formula & space group & functional & optical refractive index & Δn & experiment \\
\hline
RbAgBi2O4 & C2/m & r2SCAN, of the electrons alone, at long wavelengths & 2.077 & 0.441 & - \\
monoclinic MgF$_2$ (magnesium fluoride) & C2/m & r2SCAN, of the electrons alone, at long wavelengths & 1.330 & 0.026 & MgF2 (P42/mnm): refractive index 1.384 (middle of the visible), size of the birefringence 0.012 (single crystal, at 589.3 nm) \\
hexagonal AlBe$_2$MgN$_3$ & P6$_3$mc & r2SCAN, of the electrons alone, at long wavelengths & 2.108 & 0.079 & - \\
LuAlF6 & P42/n & r2SCAN, of the electrons alone, at long wavelengths & 1.399 & 0.000 & - \\
F$_{6}$InSc & R$\bar{3}$, No. 148 & r2SCAN, of the electrons alone, at long wavelengths & 1.468 & 0.009 & - \\
KAuS & Cmcm & r2SCAN, of the electrons alone & 2.084 & 0.525 & - \\
monoclinic WTlRbO$_4$ & C2 & r2SCAN, of the electrons alone, at long wavelengths & 1.775 & 0.082 & - \\
rhombohedral Al$_2$ScO$_3$N & R3m & r2SCAN, of the electrons alone, at long wavelengths & 1.973 & 0.046 & - \\